DFT results

Formula & Space group & Method & Remark & Calculated E$_{gap}$ [eV] \\
\hline
Tb7PtI12 & R-3 & HSE06 & 4f levels left out & 0.5 \\
Cu2ICl & I-42d & r2SCAN & - & 1.4 \\